lead selenide PbSe in Cmcm
functional: LDA
computed smallest direct gap: 0.620 eV
observed: PbSe (rocksalt, Fm-3m): smallest direct gap 0.29 eV (300 K, direct)

Al₂SeS in P-6m2, (0001) biaxial strain, ε = +0.8%
functional: GW (G0W0@PBE)
computed smallest direct gap: 3.402 eV